Calculated properties

compound	space group	system	method	result
AuCu2AgDy4Sr4Te6Se6	Pm, monoclinic	-	r2SCAN+rVV10	volume 27.2 A^3/atom
VMg3S4	Pm-3m, cubic	start: r²SCAN	G₀W₀@r2SCAN	fundamental gap from single-shot GW on top of r²SCAN 2.77 eV; minimum direct quasiparticle gap within a single spin channel (G_0W_0, r²SCAN starting point) 2.99 eV; energy separation between spin-up and spin-down conduction band edges from one-shot GW on r2SCAN 0.00 eV; valence band edge spin splitting (G0W0 on r2SCAN) 0.00 eV